Calculated properties

formula	case	theory	remark	result
manganese at a Σ = 7 (111) twist boundary in an fcc copper bicrystal	areal solute density 1/1.16 nm⁻²	DFT (r2SCAN)	this method missed its lab check	segregation energy from a substitutional site in bulk Cu (negative if bound) (most stable site) -0.06 eV
Ti at the Cu/TiN coincidence phase boundary with (111) planes facing each other and N-terminated TiN	most open Cu site, solute density 1/0.66 nm⁻², coincidence cell 4:3, twist 30°, ε(TiN) = -2.4%, -2.4%	DFT (r2SCAN)	not checked against measurements; an idealized interface, with no sites tried inside the TiN; the two sides sheared, so it depends on the coverage	segregation energy from a substitutional site in bulk Cu (negative if bound) -0.02 eV
Zn at the coincidence interface of Cu(111) with N-terminated WC-type TaN(0001)	substituting on the most compressed Cu site, one solute atom per 0.66 nm², matched at 4:3 surface cells, rotated by 30°, TaN strained by -0.6% and -0.6%	DFT (r2SCAN)	not checked against measurements; an idealized interface, with no sites tried inside the TaN	segregation energy from a substitutional site in bulk Cu (negative if bound) -0.02 eV